First-principles data

(100)-oriented In6Pd4Sr surface (I-42m), film 10.5 angstroms in thickness
functional: mBEEF
mean density of states in a window of roughly ±0.2 eV centred on E_F: 0.556 states/eV per atom